## Pd4VTi [C2/m]
optPBE-vdW results
remark: doubtful: it includes the strain energy of another functional's geometry
energy of mixing from VPd2 and TiPd2 in the Immm structure: 11.63 meV/atom